clean (111) surface of rhodium, surface Rh atom (bonded to 9 Rh, and to Mo of the adsorbate; level with the adsorbate-free surface's top heavy atom) beside intact adsorbed MoOCl4, adsorbate coverage of 1.01 per nm² by r2SCAN+rVV10 (remark: at best metastable, as a reacted form is lower) -> shortest Rh–Rh bond length 2.63 Å, maximum Rh–Rh bond length 2.71 Å, distance from surface Rh to the bonded Mo atom of the adsorbate 2.68 Å
bare AlN(10-10) surface, O atom (in C12H10Co2O6; bonded to C; 2.8 Å above the adsorbate-free surface's top heavy atom) of reacted dicobalt hexacarbonyl tert-butylacetylene (rearranged), adsorbate coverage of 0.59 per nm² by r2SCAN ΔSCF on r2SCAN+rVV10 geometries (remark: not checked against measurements; other products may be lower; less sure, as electrons probably drifted into a level that the hole pulls down) -> core-level O 1s binding-energy shift (relative to O bonded to C in gaseous CCTBA) -1.27 eV, final-state (screening) part of the O 1s shift (relative to O bonded to C in gaseous CCTBA) -1.25 eV
α-quartz SiO2(0001) with 9.7 geminal silanols per nm², after 9.7 exchanges per nm² of OH for F, one impact of a neutral 25 eV Ar atom, incident along the normal, aimed at a point 0.1 Å from the highest Si atom, on a line that passes 0.91 Å from F 1.3 Å above the top and 0.10 Å from Si at the top, slab at 0 K, depths below the host's highest atom, negative above it by r2SCAN molecular dynamics (remark: the total energy wasn't well conserved; one trajectory, not a mean) -> PE gain (t = 1.2 fs) -0.01 eV, PE gain (t = 7.1 fs) 0.12 eV, PE gain (t = 13 fs) 1.45 eV, PE gain (t = 20.4 fs) 6.76 eV, PE gain (t = 29.8 fs) 5.55 eV, PE gain (t = 44.2 fs) 11.01 eV
hydroxylated monoclinic HfO2(-111), with 2.3 terminal OH and 2.3 bridging OH per nm², band of the O-H stretch of hydrogen-bonded OH bonded to two Hf (the 3rd highest in wavenumber of 3 such; one mode per cell) at the reacting site after the step O-H* + TiCl4 → O-TiCl3* + HCl, 1.3 nm² cell by DFT (PBEsol) (remark: not checked against measurements; the product may have lower forms; rough, from few k-points) -> sum of the two in-plane components of the infrared intensity per cell 2800 km/mol
the reactant complex of the gas-phase protolysis NbF5 + CH3C(O)OH → Nb(CH3C(O)O)F4 + HF, singlet by ωB97X-D3(BJ) -> r_Nb–F (bond cleaved in the reaction) 1.94 Å, niobium-fluorine bond order from Mayer analysis for the bond that the reaction breaks 0.71, r_H–O (bond cleaved in the reaction) 0.99 Å, hydrogen-oxygen bond order from Mayer analysis for the bond that the reaction breaks 0.89, Nb–O separation for the bond created by the reaction 2.20 Å, bond order (Mayer) of the Nb–O bond formed on going from reactants to products 0.36
N on Si's site near the interface of SiO2 on Si(001) (model 3), located in Si, interface 1 at a distance of 7.3 Å by TASK (remark: one site in one model; the same calculation in HSE06 missed its lab check) -> (0/-1) charge transition level above the Si VBM 0.73 eV
Nb₂O₅ with an amorphous structure, reaction Nb-O + CH3OH → Nb-OCH3 + H-O of one molecule with one Nb-O bond, one scissile bond of 3.39 Å selected for a low-lying transition state, with 5 O around the target Nb and 2 Nb around the leaving O, whose other bonds are at 113° and 134° to it by transition-state theory on r2SCAN+rVV10 (remark: not checked against measurements; a learned potential made the glass; other bonds change too; the search is unsure in glasses with a metal; rough, as the saddle's unstable mode wasn't resolved; the attacked bond doesn't fully break; counted from a lower form of the glass; no tunnelling or back reaction) -> log₁₀ of the pseudo-first-order rate constant per bond in s⁻¹, in equilibrium with gas at 1 bar and 400 °C 6.8, log₁₀ of the pseudo-first-order rate constant per bond in s⁻¹, in equilibrium with gas at 1 bar and 900 °C 5.4
clean (111) surface of platinum, surface Pt atom (bonded to H and 9 Pt; 0.1 Å above the adsorbate-free surface's top heavy atom; one of 3 alike) beside the adsorbed product of the step H2O → OH* + H* (H2O dissociates at a bond to H), adsorbate coverage of 0.94 per nm² by PBEsol ΔSCF on r2SCAN+rVV10 geometries (remark: the program warned about the relaxation's electronic state; the product may have lower forms) -> EB(Pt 4f7/2) (EF = 0, calibrated to one experimental line) 70.83 eV, Pt 4f7/2 binding energy shift relative to the substrate peak -0.23 eV
(0001)-oriented hexagonal La₂O₃ with a hydroxylated surface carrying 10.0 OH sites per nm², C atom (bonded to 3 F and C; one of 2 alike) of intact adsorbed hexafluoroacetylacetone (enol), adsorbate coverage of 0.83 per nm² by r2SCAN on r2SCAN+rVV10 geometries (remark: one of several forms of this termination; the surface is metastable, as it has a lower form; a bond of the surface opens) -> ground-state QTAIM charge of C 1.78 e, max–min spread in initial-state C 1s chemical shifts among like atoms 0.28 eV
clean (111) surface of iridium, band of the symmetric Ir-Al stretch of Al bonded to two C and three Ir (one mode per cell) at the reacting site before the step Cl* + AlMe2* → AlMe2Cl (earlier: AlMe2Cl monomer dissociates at its bond to Cl), lateral cell size 1.0 nm² by rev-vdW-DF2 (remark: such values missed their lab check in r2SCAN+rVV10) -> harmonic frequency 297 cm-1
HCOOH* → HCO* + OH* over Mo(110) precovered with acetylacetonate at 2.3 nm⁻², 1.75 nm² cell, acac: acetylacetonate by harmonic transition-state theory on r2SCAN+rVV10//rev-vdW-DF2 (remark: the same calculation in rev-vdW-DF2 missed its lab check on clean surfaces' barriers; the layer rearranges into a higher form than its reference, and a lower one may exist; the layer rearranges into a lower form than its reference; the layer has a lower arrangement that the search missed) -> log10(k_rev/s⁻¹) at 300 °C, per site at unit coverages -5.9
β-Si3N4(0001) with 6.0 NH2 and 6.0 NH per nm², then modified (NH2 replaced by Br: 0.7 per nm²), recoil ejection of SiBr from the surface, SiBr launched as a whole along the outward normal, its Si having 3 bonds to surface N and lying 2.30 Å below the outermost atom, 1.50 nm² surface cell, T = 0 K by r2SCAN+rVV10 on r2SCAN geometries (remark: not checked against measurements) -> unrelaxed removal energy of neutral SiBr (all atoms fixed) 13.04 eV